First-principles data

r2SCAN with spin–orbit coupling gives holes in SnMgF6 (space group No. 148) (remark: The holes are so heavy that they may hop rather than move in bands, which the calculation assumes) a Seebeck coefficient (1e+18 cm⁻³ doping, 600 K) of 908 μV K⁻¹, a Seebeck coefficient (1e+19 cm⁻³ doping, 600 K) of 709 μV K⁻¹, a Seebeck coefficient (1e+20 cm⁻³ doping, 600 K) of 511 μV K⁻¹ and a Seebeck coefficient (1e+21 cm⁻³ doping, 600 K) of 312 μV K⁻¹.
r2SCAN+U predicts that Co4Cu3LaO12 (space group No. 204) has a Fröhlich coupling constant α for electrons of 0.695, a polaron binding energy for electrons of 37 meV, an electron polaron mass of 2.0 m0 and a mean LO phonon frequency ω_LO of 53 meV.